orthorhombic Li3Cu13 intermetallic in Amm2 by RPBE (remark: +0.76 eV on another face) → adsorption energy of H less that of OH by RPBE 0.15 eV
hexagonal lithium silver aluminum oxide LiAg7Al8O16 in P-6m2 by HSE → energy of formation -2.1 eV per atom
orthorhombic Mn5Fe intermetallic in Cmmm, (010)-oriented surface by r²SCAN → adsorption energy of O by r2SCAN -1.611 eV
monoclinic scandium gallium nitride ScGa7N8 in Cm by r2SCAN+rVV10 → bulk modulus 191 GPa
orthorhombic copper titanium sulfide Cu2TiS4 in Imma, (211)-oriented surface by r²SCAN → surface energy 0.5 J/m²
hexagonal HfTiPd6 intermetallic in P6_3/mmc, C_i defect by r²SCAN → binding energy of one added C atom -2.24 eV, volume that one added C atom takes up 9.2 Å³, change of the cell's net moment with one C atom added 0.00 μB
orthorhombic cadmium zinc telluride CdZn2Te3 in Imm2 by DD-RSH-CAM with spin-orbit coupling → theoretical band gap 2.1 eV
Ca2TiWO6 in P21/c, (111) surface by r2SCAN+U+rVV10 → surface energy 1.5 J/m²
orthorhombic scandium gallium sulfide Sc4GaS2 in Cmcm by r²SCAN → density 3.80 g/cm³, energy above competing phases 3 meV/atom, cohesive energy 5.00 eV/atom, states at Fermi level 0.63 per eV per atom
rhombohedral Nb2W3Mo2 intermetallic in R-3m, (10-10)-oriented surface by r²SCAN → work function 4.0 eV
orthorhombic titanium vanadium oxide Ti2VO4 in Fdd2, (011)-oriented surface by r²SCAN → surface energy 1.5 J/m²
orthorhombic zirconium aluminum carbide Zr3AlC in Cmcm, (010)-oriented surface by BEEF-vdW, on RPBE's structures → adsorption energy of CO by BEEF-vdW -3.14 eV
trigonal scandium hafnium nitride ScHfN in P3m1 by r²SCAN → bulk modulus 139 GPa
cubic ZrCu4Ag intermetallic in F-43m, (111)-oriented surface by GGA-PBEsol → surface energy 1.8 J/m²
cubic lithium copper antimonide Li2CuSb in F-43m, (110)-oriented surface by r2SCAN+rVV10 → ionization potential 3.4 eV
monoclinic silver cadmium gallium selenide AgCd2GaSe4 in Cm by a search for surface states (r2SCAN+rVV10) → theoretical reach of empty surface states into the gap 0.00 eV, theoretical reach of filled surface states into the gap 0.00 eV, theoretical part of the gap that surface states fill 0.00 eV